otherwise H-terminated diamond(001)-(2×1) surface, reaction SiH3* → SiH3(g) (desorption of a radical) at a surface C atom, adjacent C-H group, surface supercell of 1.01 nm² by rev-vdW-DF2//r2SCAN+rVV10 (remark: not checked against measurements) => desorption energy 3.58 eV